Computed values

Within HISS, an Au dopant on a Zn site (Au_{Zn}) in zinc-blende ZnS (net spin 2 μB at charge +1 and 1 μB at charge 0) (remark: this method missed its lab check) is found to have a charge-state transition level (+/0) referenced to the VBM of 0.36 eV and a charge-state transition level (+/0) under the CBM of 3.56 eV.